First-principles data

In the lab, LaCuOS (P4/nmm) shows a band gap of 3.1 eV (298 K). According to r2SCAN meta-GGA, LaCuOS in P4/nmm (temperature: 300, carriers: holes, doping: 19) has a calculated fundamental gap including spin–orbit effects of 2.72 eV.
At the HSE06+D3 level, Cl₆Cu₂Zr in #162 shows a formation energy of -1.4 eV per atom.
At the HSE06 hybrid DFT level, Al₂Ca₃P₄ in #15 shows a calculated direct band gap of 1.93 eV.
Experiment gives HLiO (P4/nmm) a formation enthalpy of -484.93 kJ/mol (298.15 K). According to optB86b-vdW, HLiO in #129 has a formation energy of -1.6 eV per atom.
At the the RPA on formation and cohesion (on PBEsol's orbitals) level, TiNiSi-type LaPtSn in #62 (remark: from white Sn) shows a compound formation energy from RPA total energies of -1.10 eV per atom.
At the r2SCAN+U level, O₉V₈ in #2 shows a calculated Eg of 0.0 eV.
At the r2SCAN meta-GGA level, La₃Sb₅Ti in #193 shows a formation energy of -1.2 eV per atom.
At the r2SCAN+U level, F₆MnSr in #225 shows a largest local moment of 2.49 μB, a volume magnetization μ0M of 0.00 T and an energetic preference for ferromagnetism over the lowest-lying alternative ordering of 0.0 meV per magnetic atom.
According to r2SCAN meta-GGA, CaAgCuO4 in C2/c has a mass density of 5.53 g/cm3 and a cohesive energy of 4.19 eV per atom.
At the r2SCAN meta-GGA level, β-Er₂O₇Si₂ shows a formation energy of -3.5 eV per atom.
At the DFT (PBE) level, VOF in Pmn21 shows a largest local moment of 1.51 μB, a volume magnetization μ0M of 0.70 T, a modulus of the electron spin polarization P(EF) of 100 % and an energetic preference for ferromagnetism over the lowest-lying alternative ordering of 4 meV per magnetic atom.
At the r2SCAN meta-GGA level, I₄TlY in #14 shows a formation energy of -1.3 eV per atom.
According to r2SCAN meta-GGA, Li2Bi2Ta2O9 in Pbam has a magnetization M of 0.0 μB per atom.
At the HSE06 hybrid DFT level, HfN₆P₂Si in #15 shows a calculated Eg of 4.2 eV.
According to DFT (PBE), CsF₄I in #140 has a magnetization M of 0.0 μB per atom.
In the lab, FeS2 (pyrite, Pa-3) shows a shear modulus of 125.7 GPa (298 K, Voigt-Reuss-Hill average) and a Young's modulus of 286.8 GPa (298 K, average value). According to r2SCAN meta-GGA, pyrite FeS₂ (spin polarization neglected) has a G of 145 GPa and a Young's modulus E of 332 GPa.
At the HSE06 hybrid DFT level, Al₂CuN₄P in #121 shows a calculated direct band gap of 4.07 eV.
According to r2SCAN meta-GGA, B₂CaPdRh₂ in #65 has a formation energy of -0.6 eV per atom.
According to HSE06 hybrid DFT, AgCl₂ in #13 has a magnetization M of 0.0 μB per atom.
At the r2SCAN meta-GGA level, CIr₃Ti₅ in #193 shows a calculated Eg of 0.0 eV.
At the r2SCAN+rVV10 level, CdCl₆Pt in #146 shows a magnetization M of 0.0 μB per atom.
At the evGW0 level, RbLiSiP2 in P4222 shows a calculated Eg of 2.6 eV.
At the r2SCAN meta-GGA level, C₅GdHfTa₃ in #8 shows a mass density of 12.76 g/cm3, a ΔE vs. competing phases of 28 meV per atom, a cohesive energy of 7.93 eV per atom and a D(EF) of 0.24 per eV per atom.
At the r2SCAN+rVV10 level, As₃CsMn₄ in #194 shows a largest local moment of 4.10 μB, a volume magnetization μ0M of 0.00 T and an energetic preference for ferromagnetism over the lowest-lying alternative ordering of -304 meV per magnetic atom.